First-principles data

According to DFT-r2SCAN, a Ga atom (bonded to 4 O; 3.64 Å from the defect) at an O vacancy holding one H (charge +1; as H on metal; the missing O was bonded to 1 In and 2 Ga; nearest metals Ga at 1.9 Å, Ga at 2.1 Å, In at 2.2 Å, Ga at 3.6 Å and Ga at 3.6 Å) in amorphous indium-gallium oxide (1:5 In:Ga) (remark: such values missed their lab check; a learned potential made the glass) has a ⁷¹Ga NMR quadrupolar coupling parameter C_Q of 32.0 MHz and a η_Q of 0.69.

According to LAK on r2SCAN geometries, a Ga atom (bonded to 5 O; to 4 O without the defect; 3.86 Å from the defect) at an O vacancy holding one H (charge -1; as H on metal; the missing O was bonded to 3 Ga; nearest metals Ga at 1.5 Å, Ga at 2.1 Å, Ga at 2.4 Å, Ga at 3.7 Å and Ga at 3.8 Å) in amorphous In-Ga-Zn-O (In:Ga:Zn = 1:4:1) (remark: such values missed their lab check; a learned potential made the glass; metals trap two of the electrons, and in HSE06 such forms are almost never as stable as charge +1; the sign means little, as η is near 1) has a ⁷¹Ga NMR quadrupolar coupling parameter C_Q of -17.0 MHz.

According to HSE06 on r2SCAN geometries, a Ga atom (with a share of the trapped electrons; neighbours O at 1.85, 1.93 and 1.99 Å; nearest metal Ga at 2.47 Å; 1.46 Å from the defect) at an O vacancy with one H 2.4 Å away (charge -1; as H on metal; the missing O was bonded to 4 Ga; the metals nearest to the vacant site are Ga at 1.2 Å, Ga at 1.5 Å, Ga at 3.2 Å, Ga at 3.4 Å and Ga at 3.4 Å) in a-Ga2O3 (remark: such values missed their lab check; a learned potential made the glass; metals trap two of the electrons) has a ⁷¹Ga NMR quadrupolar coupling parameter C_Q of 26.1 MHz and a η_Q of 0.46.

According to DFT-r2SCAN, a Ga atom (bonded to 5 O; 3.54 Å from the defect) at interstitial H (charge -1; as a hydroxyl; nearest metals Zn at 2.3 Å, Zn at 2.4 Å, Ga at 2.6 Å, Zn at 2.8 Å and Ga at 3.1 Å) in amorphous In-Ga-Zn-O (In:Ga:Zn = 1:2:1) (remark: such values missed their lab check; a learned potential made the glass; metals trap two of the electrons, and in HSE06 such forms are almost never as stable as charge +1) has a ⁷¹Ga NMR quadrupolar coupling parameter C_Q of 19.6 MHz and a η_Q of 0.50.